Computed values

the gas-phase reaction BiMe3 + HF → BiMe2F + CH4 was studied in transition-state theory on CCSD(T)//PBE0-D3(BJ) (remark: not checked against measurements; the barrier from the reactants' complex may be much higher), where its log10 of the rate per molecule in s⁻¹ at a co-reactant partial pressure of 100 Pa and 200 °C equals -9.3, its log10 of the rate per molecule in s⁻¹ at a co-reactant partial pressure of 100 Pa and 300 °C equals -7.1 and its log10 of the rate per molecule in s⁻¹ at a co-reactant partial pressure of 100 Pa and 400 °C equals -5.5.

Within transition-state theory on ωB97M(2)//PBE0-D3(BJ), the gas-phase reaction Ni(MeCp)2 + HF → Ni(MeCp)F + MeCpH (remark: not checked against measurements; far from the other functionals; the barrier from the reactants' complex may be much higher) is found to have a log10 of the rate per molecule in s⁻¹ at a co-reactant partial pressure of 100 Pa and 200 °C of -7.5, a log10 of the rate per molecule in s⁻¹ at a co-reactant partial pressure of 100 Pa and 300 °C of -5.7 and a log10 of the rate per molecule in s⁻¹ at a co-reactant partial pressure of 100 Pa and 400 °C of -4.4.

Within transition-state theory on ωB97M-V//PBE0-D3(BJ), the gas-phase reaction SiMe3Cl + HF → SiMe2FCl + CH4 (remark: not checked against measurements; the barrier from the reactants' complex may be much higher) is found to have a log10 of the rate per molecule in s⁻¹ at a co-reactant partial pressure of 100 Pa and 200 °C of -12.0, a log10 of the rate per molecule in s⁻¹ at a co-reactant partial pressure of 100 Pa and 300 °C of -9.5 and a log10 of the rate per molecule in s⁻¹ at a co-reactant partial pressure of 100 Pa and 400 °C of -7.7.

the gas-phase reaction ZnMe2 + H2O → ZnMe(OH) + CH4 was studied in transition-state theory on r2SCAN-D4//PBE0-D3(BJ) (remark: not checked against measurements; the barrier from the reactants' complex may be much higher), where its log10 of the rate per molecule in s⁻¹ at a co-reactant partial pressure of 100 Pa and 200 °C equals -3.4, its log10 of the rate per molecule in s⁻¹ at a co-reactant partial pressure of 100 Pa and 300 °C equals -2.1 and its log10 of the rate per molecule in s⁻¹ at a co-reactant partial pressure of 100 Pa and 400 °C equals -1.2.

Within transition-state theory on r2SCAN-D4//PBE0-D3(BJ), the gas-phase reaction RuCpEt(CO)2 + NH3 → RuCp(NH2)(CO)2 + C2H6 (remark: not checked against measurements; the barrier from the reactants' complex may be much higher) is found to have a log10 of the rate per molecule in s⁻¹ at a co-reactant partial pressure of 100 Pa and 200 °C of -20.8, a log10 of the rate per molecule in s⁻¹ at a co-reactant partial pressure of 100 Pa and 300 °C of -16.7 and a log10 of the rate per molecule in s⁻¹ at a co-reactant partial pressure of 100 Pa and 400 °C of -13.8.

the gas-phase reaction Ru(Me-amd)2 + H2O → Ru(OH)(Me-amd) + HMe-amd (Me-amd: N,N'-dimethylacetamidinato) was studied in transition-state theory on ωB97M(2)//PBE0-D3(BJ) (remark: not checked against measurements; the saddle lies below the separated products; the barrier from the reactants' complex may be much higher), where its log10 of the rate per molecule in s⁻¹ at a co-reactant partial pressure of 100 Pa and 200 °C equals -5.6, its log10 of the rate per molecule in s⁻¹ at a co-reactant partial pressure of 100 Pa and 300 °C equals -3.0 and its log10 of the rate per molecule in s⁻¹ at a co-reactant partial pressure of 100 Pa and 400 °C equals -1.1.

the gas-phase reaction TaEt5 + H2S → TaEt4(SH) + C2H6 was studied in transition-state theory on ωB97M(2)//PBE0-D3(BJ) (remark: not checked against measurements; the barrier from the reactants' complex may be much higher), where its log10 of the rate per molecule in s⁻¹ at a co-reactant partial pressure of 100 Pa and 200 °C equals -1.5, its log10 of the rate per molecule in s⁻¹ at a co-reactant partial pressure of 100 Pa and 300 °C equals -1.0 and its log10 of the rate per molecule in s⁻¹ at a co-reactant partial pressure of 100 Pa and 400 °C equals -0.6.

the gas-phase reaction SiHMe(OEt)2 + H2O → SiH(OH)(OEt)2 + CH4 was studied in transition-state theory on PBE0-D3(BJ) (remark: not checked against measurements; the barrier from the reactants' complex may be much higher), where its log10 of the rate per molecule in s⁻¹ at a co-reactant partial pressure of 100 Pa and 200 °C equals -16.2, its log10 of the rate per molecule in s⁻¹ at a co-reactant partial pressure of 100 Pa and 300 °C equals -13.1 and its log10 of the rate per molecule in s⁻¹ at a co-reactant partial pressure of 100 Pa and 400 °C equals -11.0.

the gas-phase reaction Cu(hfac)2 + H2 → CuH(hfac) + Hhfac (hfac: hexafluoroacetylacetonato) was studied in transition-state theory on PBE0-D3(BJ) (remark: not checked against measurements; the saddle lies below the separated products; oxidative addition wasn't searched), where its log10 of the rate per molecule in s⁻¹ at a co-reactant partial pressure of 100 Pa and 200 °C equals -7.7, its log10 of the rate per molecule in s⁻¹ at a co-reactant partial pressure of 100 Pa and 300 °C equals -5.5 and its log10 of the rate per molecule in s⁻¹ at a co-reactant partial pressure of 100 Pa and 400 °C equals -4.0.

Within transition-state theory on ωB97M-V//PBE0-D3(BJ), the gas-phase reaction WF6 + SiH4 → WHF5 + SiH3F (remark: not checked against measurements) is found to have a log10 of the rate per molecule in s⁻¹ at a co-reactant partial pressure of 100 Pa and 200 °C of -8.8, a log10 of the rate per molecule in s⁻¹ at a co-reactant partial pressure of 100 Pa and 300 °C of -6.7 and a log10 of the rate per molecule in s⁻¹ at a co-reactant partial pressure of 100 Pa and 400 °C of -5.2.

Within transition-state theory on ωB97M(2)//PBE0-D3(BJ), the gas-phase reaction Ta(OEt)5 + NH3 → Ta(NH2)(OEt)4 + EtOH (remark: not checked against measurements; the saddle lies below the separated products; the barrier from the reactants' complex may be much higher) is found to have a log10 of the rate per molecule in s⁻¹ at a co-reactant partial pressure of 100 Pa and 200 °C of 0.1, a log10 of the rate per molecule in s⁻¹ at a co-reactant partial pressure of 100 Pa and 300 °C of 0.4 and a log10 of the rate per molecule in s⁻¹ at a co-reactant partial pressure of 100 Pa and 400 °C of 0.7.

Within transition-state theory on PBE0-D3(BJ), the gas-phase reaction Mg(EtCp)2 + NH3 → Mg(EtCp)(NH2) + EtCpH (remark: not checked against measurements; the saddle lies below the separated products; the barrier from the reactants' complex may be much higher) is found to have a log10 of the rate per molecule in s⁻¹ at a co-reactant partial pressure of 100 Pa and 200 °C of -4.7, a log10 of the rate per molecule in s⁻¹ at a co-reactant partial pressure of 100 Pa and 300 °C of -3.4 and a log10 of the rate per molecule in s⁻¹ at a co-reactant partial pressure of 100 Pa and 400 °C of -2.4.

the gas-phase reaction Al(acac)3 + H2O → Al(OH)(acac)2 + Hacac (acac: acetylacetonato) was studied in transition-state theory on PBE0-D3(BJ)//ωB97M-V (remark: not checked against measurements; the barrier from the reactants' complex may be much higher), where its log10 of the rate per molecule in s⁻¹ at a co-reactant partial pressure of 100 Pa and 200 °C equals -6.7, its log10 of the rate per molecule in s⁻¹ at a co-reactant partial pressure of 100 Pa and 300 °C equals -5.1 and its log10 of the rate per molecule in s⁻¹ at a co-reactant partial pressure of 100 Pa and 400 °C equals -3.9.

Within transition-state theory on CCSD(T)//PBE0-D3(BJ), the gas-phase reaction Zn(OMe)2 + H2O → Zn(OH)(OMe) + MeOH (remark: not checked against measurements; the saddle lies below the separated products; the reactants first form a complex; the barrier from the reactants' complex may be much higher) is found to have a log10 of the rate per molecule in s⁻¹ at a co-reactant partial pressure of 100 Pa and 200 °C of 5.4, a log10 of the rate per molecule in s⁻¹ at a co-reactant partial pressure of 100 Pa and 300 °C of 4.9 and a log10 of the rate per molecule in s⁻¹ at a co-reactant partial pressure of 100 Pa and 400 °C of 4.5.

Within transition-state theory on ωB97M(2)//PBE0-D3(BJ), the gas-phase reaction Ru(iPr-amd)2(CO)2 + H2 → RuH(iPr-amd)(CO)2 + HiPr-amd (iPr-amd: N,N'-diisopropylacetamidinato) (remark: not checked against measurements; oxidative addition wasn't searched) is found to have a log10 of the rate per molecule in s⁻¹ at a co-reactant partial pressure of 100 Pa and 200 °C of -10.4, a log10 of the rate per molecule in s⁻¹ at a co-reactant partial pressure of 100 Pa and 300 °C of -7.8 and a log10 of the rate per molecule in s⁻¹ at a co-reactant partial pressure of 100 Pa and 400 °C of -6.0.

Within transition-state theory on ωB97M-V//PBE0-D3(BJ), the gas-phase reaction PI3 + NH3 → PI2(NH2) + HI (remark: not checked against measurements; the barrier from the reactants' complex may be much higher) is found to have a log10 of the rate per molecule in s⁻¹ at a co-reactant partial pressure of 100 Pa and 200 °C of -0.8, a log10 of the rate per molecule in s⁻¹ at a co-reactant partial pressure of 100 Pa and 300 °C of -0.2 and a log10 of the rate per molecule in s⁻¹ at a co-reactant partial pressure of 100 Pa and 400 °C of 0.3.

the gas-phase reaction Zr(NEt2)4 + HF → ZrF(NEt2)3 + HNEt2 was studied in transition-state theory on PBE0-D3(BJ) (remark: not checked against measurements; the reactants first form a complex; the barrier from the reactants' complex may be much higher), where its log10 of the rate per molecule in s⁻¹ at a co-reactant partial pressure of 100 Pa and 200 °C equals 6.8, its log10 of the rate per molecule in s⁻¹ at a co-reactant partial pressure of 100 Pa and 300 °C equals 6.0 and its log10 of the rate per molecule in s⁻¹ at a co-reactant partial pressure of 100 Pa and 400 °C equals 5.4.

the gas-phase reaction In(NEtMe)3 + H2S → In(NEtMe)2(SH) + HNEtMe was studied in transition-state theory on ωB97M(2)//ωB97M-V (remark: not checked against measurements; the reactants first form a complex; the barrier from the reactants' complex may be much higher), where its log10 of the rate per molecule in s⁻¹ at a co-reactant partial pressure of 100 Pa and 200 °C equals 4.6, its log10 of the rate per molecule in s⁻¹ at a co-reactant partial pressure of 100 Pa and 300 °C equals 4.0 and its log10 of the rate per molecule in s⁻¹ at a co-reactant partial pressure of 100 Pa and 400 °C equals 3.7.

Within transition-state theory on r2SCAN-D4//PBE0-D3(BJ), the gas-phase reaction Mo(acac)3 + H2 → MoH(acac)2 + Hacac (acac: acetylacetonato) (remark: not checked against measurements; the saddle lies below the separated products; oxidative addition wasn't searched) is found to have a log10 of the rate per molecule in s⁻¹ at a co-reactant partial pressure of 100 Pa and 200 °C of -9.8, a log10 of the rate per molecule in s⁻¹ at a co-reactant partial pressure of 100 Pa and 300 °C of -7.3 and a log10 of the rate per molecule in s⁻¹ at a co-reactant partial pressure of 100 Pa and 400 °C of -5.5.

Within transition-state theory on ωB97M(2)//PBE0-D3(BJ), the gas-phase reaction AlMe2(OiPr) + HF → AlMeF(OiPr) + CH4 (remark: not checked against measurements; the reactants first form a complex; the barrier from the reactants' complex may be much higher) is found to have a log10 of the rate per molecule in s⁻¹ at a co-reactant partial pressure of 100 Pa and 200 °C of 3.9, a log10 of the rate per molecule in s⁻¹ at a co-reactant partial pressure of 100 Pa and 300 °C of 3.6 and a log10 of the rate per molecule in s⁻¹ at a co-reactant partial pressure of 100 Pa and 400 °C of 3.5.

the gas-phase reaction Bi(OiPr)3 + NH3 → Bi(NH2)(OiPr)2 + iPrOH was studied in transition-state theory on ωB97M(2)//PBE0-D3(BJ) (remark: not checked against measurements; the barrier from the reactants' complex may be much higher), where its log10 of the rate per molecule in s⁻¹ at a co-reactant partial pressure of 100 Pa and 200 °C equals -2.9, its log10 of the rate per molecule in s⁻¹ at a co-reactant partial pressure of 100 Pa and 300 °C equals -1.9 and its log10 of the rate per molecule in s⁻¹ at a co-reactant partial pressure of 100 Pa and 400 °C equals -1.2.

the gas-phase reaction Ge(OiPr)4 + NH3 → Ge(NH2)(OiPr)3 + iPrOH was studied in transition-state theory on ωB97M(2)//PBE0-D3(BJ) (remark: not checked against measurements; the barrier from the reactants' complex may be much higher), where its log10 of the rate per molecule in s⁻¹ at a co-reactant partial pressure of 100 Pa and 200 °C equals -7.2, its log10 of the rate per molecule in s⁻¹ at a co-reactant partial pressure of 100 Pa and 300 °C equals -5.6 and its log10 of the rate per molecule in s⁻¹ at a co-reactant partial pressure of 100 Pa and 400 °C equals -4.5.

the gas-phase reaction MoCp(allyl)(CO)2 + NH3 → Mo(allyl)(NH2)(CO)2 + CpH was studied in transition-state theory on ωB97M-V//PBE0-D3(BJ) (remark: not checked against measurements; the barrier from the reactants' complex may be much higher), where its log10 of the rate per molecule in s⁻¹ at a co-reactant partial pressure of 100 Pa and 200 °C equals -22.2, its log10 of the rate per molecule in s⁻¹ at a co-reactant partial pressure of 100 Pa and 300 °C equals -17.9 and its log10 of the rate per molecule in s⁻¹ at a co-reactant partial pressure of 100 Pa and 400 °C equals -14.8.

the gas-phase reaction SiMe3(OEt) + H2O → SiMe3(OH) + EtOH was studied in transition-state theory on ωB97M-V//PBE0-D3(BJ) (remark: not checked against measurements; the barrier from the reactants' complex may be much higher), where its log10 of the rate per molecule in s⁻¹ at a co-reactant partial pressure of 100 Pa and 200 °C equals -11.8, its log10 of the rate per molecule in s⁻¹ at a co-reactant partial pressure of 100 Pa and 300 °C equals -9.4 and its log10 of the rate per molecule in s⁻¹ at a co-reactant partial pressure of 100 Pa and 400 °C equals -7.7.

Within transition-state theory on ωB97M(2)//PBE0-D3(BJ), the gas-phase reaction Ge2H6 + NH3 → GeH2(GeH3)(NH2) + H2 (remark: not checked against measurements; the barrier from the reactants' complex may be much higher) is found to have a log10 of the rate per molecule in s⁻¹ at a co-reactant partial pressure of 100 Pa and 200 °C of -19.8, a log10 of the rate per molecule in s⁻¹ at a co-reactant partial pressure of 100 Pa and 300 °C of -15.7 and a log10 of the rate per molecule in s⁻¹ at a co-reactant partial pressure of 100 Pa and 400 °C of -12.8.

Within transition-state theory on r2SCAN-D4//PBE0-D3(BJ), the gas-phase reaction AlH3(NMe3) + HF → AlH2F(NMe3) + H2 (remark: not checked against measurements; the reactants first form a complex; the barrier from the reactants' complex may be much higher) is found to have a log10 of the rate per molecule in s⁻¹ at a co-reactant partial pressure of 100 Pa and 200 °C of 5.1, a log10 of the rate per molecule in s⁻¹ at a co-reactant partial pressure of 100 Pa and 300 °C of 4.7 and a log10 of the rate per molecule in s⁻¹ at a co-reactant partial pressure of 100 Pa and 400 °C of 4.4.

the gas-phase reaction SnMe4 + HF → SnMe3F + CH4 was studied in transition-state theory on r2SCAN-D4//PBE0-D3(BJ) (remark: not checked against measurements; the barrier from the reactants' complex may be much higher), where its log10 of the rate per molecule in s⁻¹ at a co-reactant partial pressure of 100 Pa and 200 °C equals -3.6, its log10 of the rate per molecule in s⁻¹ at a co-reactant partial pressure of 100 Pa and 300 °C equals -2.4 and its log10 of the rate per molecule in s⁻¹ at a co-reactant partial pressure of 100 Pa and 400 °C equals -1.5.

Within transition-state theory on ωB97M(2)//PBE0-D3(BJ), the gas-phase reaction Hf(OEt)4 + H2S → Hf(OEt)3(SH) + EtOH (remark: not checked against measurements; the saddle lies below the separated products; the barrier from the reactants' complex may be much higher) is found to have a log10 of the rate per molecule in s⁻¹ at a co-reactant partial pressure of 100 Pa and 200 °C of -0.5, a log10 of the rate per molecule in s⁻¹ at a co-reactant partial pressure of 100 Pa and 300 °C of -0.2 and a log10 of the rate per molecule in s⁻¹ at a co-reactant partial pressure of 100 Pa and 400 °C of 0.0.

Within transition-state theory on ωB97M-V//PBE0-D3(BJ), the gas-phase reaction Sb(OMe)3 + H2O → Sb(OH)(OMe)2 + MeOH (remark: not checked against measurements; the barrier from the reactants' complex may be much higher) is found to have a log10 of the rate per molecule in s⁻¹ at a co-reactant partial pressure of 100 Pa and 200 °C of -2.5, a log10 of the rate per molecule in s⁻¹ at a co-reactant partial pressure of 100 Pa and 300 °C of -1.7 and a log10 of the rate per molecule in s⁻¹ at a co-reactant partial pressure of 100 Pa and 400 °C of -1.2.

the gas-phase reaction SiH3(NsBu2) + NH3 → SiH3(NH2) + HNsBu2 was studied in transition-state theory on r2SCAN-D4//PBE0-D3(BJ) (remark: not checked against measurements; the barrier from the reactants' complex may be much higher), where its log10 of the rate per molecule in s⁻¹ at a co-reactant partial pressure of 100 Pa and 200 °C equals -10.5, its log10 of the rate per molecule in s⁻¹ at a co-reactant partial pressure of 100 Pa and 300 °C equals -8.4 and its log10 of the rate per molecule in s⁻¹ at a co-reactant partial pressure of 100 Pa and 400 °C equals -6.9.

the gas-phase reaction La(OEt)3 + H2O → La(OH)(OEt)2 + EtOH was studied in transition-state theory on CCSD(T)//PBE0-D3(BJ) (remark: not checked against measurements; the saddle lies below the separated products; the reactants first form a complex; the barrier from the reactants' complex may be much higher), where its log10 of the rate per molecule in s⁻¹ at a co-reactant partial pressure of 100 Pa and 400 °C equals 6.9.

Within transition-state theory on CCSD(T)//PBE0-D3(BJ), the gas-phase reaction RhCl3 + SiH4 → RhHCl2 + SiH3Cl (remark: not checked against measurements; a ground state's spin is unsure; the reactants first form a complex; the products need a change of spin; a lower saddle may have been missed; oxidative addition wasn't searched; at the collision or kT/h limit) is found to have a log10 of the rate per molecule in s⁻¹ at a co-reactant partial pressure of 100 Pa and 300 °C of 6.8 and a log10 of the rate per molecule in s⁻¹ at a co-reactant partial pressure of 100 Pa and 400 °C of 6.8.